Formula, Symmetry, Functional, Remark, ΔHf [eV atom⁻¹]
Tl2ZrSe3, #11, DFT (LDA), doubtful: it includes the strain energy of another functional's geometry, -0.9
Pb2GeTe2Se, #15, PET-OMAD-S (machine-learned potential), -, -0.3
CaMg4Pd2, #136, r2SCAN+rVV10, -, -0.4
Np2TaRh9, #164, DFT-r2SCAN, doubtful, -0.6
MnAlB, #12, PET-OMat-S (machine-learned potential), -, -0.3
Ba2N6BrCl, #6, DFT-PBEsol, -, -1.0
TiMo4, R-3m, optB86b-vdW, doubtful: it includes the strain energy of another functional's geometry, -0.1
Bi3SbGa2Te9, Cm, optB88-vdW, doubtful: it includes the strain energy of another functional's geometry, -0.2